Simulation summary

crystal; symmetry; system; method; remark; top zone-centre optical mode [cm^-1]
GeSi5C2; Amm2; at 3 GPa; GGA-PBEsol; without LO-TO splitting; 676